At the r2SCAN meta-GGA level, monoclinic Sr<sub>2</sub>TiO(AsO<sub>4</sub>)<sub>2</sub> [Cc] shows a conduction-band effective mass of 4.50 mₑ.